Computed values

According to LAK on r2SCAN geometries, Si-substituted GaN (P63mc, N-site dopant fraction 6.25%, dopant concentration 2.7×10²¹ cm⁻³) (periodic array of neutral dopants, at the undoped r2SCAN lattice, no spin-orbit coupling) (remark: not checked against measurements; the valence band edge is ill-defined) has a calculated mean energy of the third-lowest minority-spin impurity band in the gap (above the valence band edge) of 1.53 eV, a calculated bottom of the third-lowest minority-spin impurity band in the gap (above the valence band edge) of 0.80 eV, a calculated top of the third-lowest minority-spin impurity band in the gap (above the valence band edge) of 2.11 eV, a filling of the third-lowest minority-spin impurity band in the gap of 39 %, a share on Si of the third-lowest minority-spin impurity band in the gap of 26 % and a share on Si's neighbors of the third-lowest minority-spin impurity band in the gap of 33 %. At the HSE06 on r2SCAN geometries level, 4H-SiC (P63mc) with Sb on 6.25% of the C sites (3.0×10²¹ cm⁻³) (periodic array of neutral dopants, site beside 4 Si (hexagonal), at the undoped r2SCAN lattice, site symmetry 3m, no spin-orbit coupling) (remark: not checked against measurements; another form is close in energy, and other methods may prefer it; the valence band edge is ill-defined) shows a calculated mean energy of the third-lowest minority-spin impurity band in the gap (above the valence band edge) of 2.67 eV, a calculated bottom of the third-lowest minority-spin impurity band in the gap (above the valence band edge) of 1.93 eV, a calculated top of the third-lowest minority-spin impurity band in the gap (above the valence band edge) of 3.25 eV, a filling of the third-lowest minority-spin impurity band in the gap of 11 %, a share on Sb of the third-lowest minority-spin impurity band in the gap of 18 % and a share on Sb's neighbors of the third-lowest minority-spin impurity band in the gap of 30 %.